Q: What does PBE0-D3(BJ) on r2SCAN+rVV10 geometries give for one N2 molecule in a-SiO_x with x = 1.5 (simulation cell: Si₄₄O₆₆) (at one cell's bottleneck, in a ring of 6 Si and 6 O atoms, centred 2.18 Å from the nearest atom of the undisturbed glass, closest contact N to O 2.58 Å) (remark: not checked against measurements; the glass is a bond-switching model)?
A: The barrier to permeation (highest point of the easiest path through the glass, relative to the free gas) is 1.04 eV and the barrier to diffusion (highest point of the easiest path through the glass, relative to the lowest site) is 1.26 eV.

Task: estimate the PBE0-D3(BJ) on r2SCAN+rVV10 geometries result for one CO molecule in GeS₂ glass (at the bottleneck of one simulation cell, centered 2.46 Å from the nearest atom of the unperturbed glass, shortest guest–host contact O···S 3.00 Å) (remark: not checked against measurements; a learned potential made the glass).
Answer: barrier to permeation (highest point of the easiest path through the glass, relative to the free gas) 0.24 eV and barrier to diffusion (highest point of the easiest path through the glass, relative to the lowest site) 0.44 eV

Q: What does PBE0-D3(BJ) on r2SCAN+rVV10 geometries give for one Ar atom in Ga₂O₃ glass (at one cell's bottleneck, in a ring of 5 Ga and 5 O atoms, centred 1.12 Å from the nearest atom of the undisturbed glass, closest contact Ar to O 2.57 Å) (remark: not checked against measurements; a learned potential made the glass; bonds of the glass change; a lower path may be missing)?
A: The barrier to permeation (highest point of the easiest path through the glass, relative to the free gas) is 4.23 eV and the barrier to diffusion (highest point of the easiest path through the glass, relative to the lowest site) is 2.59 eV.

Q: What does PBE0-D3(BJ) on r2SCAN+rVV10 geometries give for one Ne atom in TiSi₂O₆ glass (remark: not checked against measurements; a learned potential made the glass)?
A: The barrier to permeation (highest point of the easiest path through the glass, relative to the free gas, median over 5 cells) is 0.49 eV.